DFT results

the gas-phase reaction Al(NiPr2)3 → Al(NHiPr)(NiPr2)2 + propene by r2SCAN-D4//PBE0-D3(BJ) (remark: not checked against measurements) → reaction enthalpy at 298 K 33.2 kJ/mol
gaseous Ti(CH3CH(CH3)O)4 by PBE0-D3(BJ) → dipole moment 1.73 D, HOMO energy -7.35 eV, calculated HOMO-LUMO gap 6.82 eV, zero-point energy 1031.5 kJ/mol, standard entropy at 298 K 691 J/(mol K)